Calculated properties

compound & space group & system & functional & result \\
\hline
TiMoC$_{2}$ & R$\bar{3}$m & 9 GPa & PBE & electronic density of states near the Fermi level (within about 0.2 eV) 0.328 states/eV per atom; mean carrier speed at the Fermi energy 5.291 10⁵ m/s \\
TiNbN2 & P4/mmm & - & r2SCAN & electronic density of states near the Fermi level (within about 0.2 eV) 0.469 states/eV per atom; E − E(Pmm2) -94.63 meV atom⁻¹ \\
SrTiPt$_{2}$Ga$_{2}$ & Imm2 & 2 GPa & PBE & electronic density of states near the Fermi level (within about 0.2 eV) 0.699 states/eV per atom \\
niccolite (NiAs) & - & +1% (10$\bar{1}$0) biaxial strain & PBEsol & electronic density of states near the Fermi level (within about 0.2 eV) 0.560 states/eV per atom; mean carrier speed at the Fermi energy 5.484 10⁵ m/s; strain-induced change in total energy 1.527 meV atom⁻¹; mean biaxial stress (tension positive) 1.729 GPa \\
HfTi & Cmmm & - & LDA (VWN) & electronic density of states near the Fermi level (within about 0.2 eV) 1.949 states/eV per atom \\
TaWRe$_{2}$P$_{4}$ & Amm2 & - & PBEsol & electronic density of states near the Fermi level (within about 0.2 eV) 0.504 states/eV per atom \\
CSi$_{3}$ & R3m & - & PBE+SOC & electronic density of states near the Fermi level (within about 0.2 eV) 0.214 states/eV per atom; mean carrier speed at the Fermi energy 7.471 10⁵ m/s \\
γ-TiCu & P4/nmm & - & PBE & electronic density of states near the Fermi level (within about 0.2 eV) 0.624 states/eV per atom; mean carrier speed at the Fermi energy 3.762 10⁵ m/s; E − E(P$\bar{6}$m2) -247.8 meV atom⁻¹ \\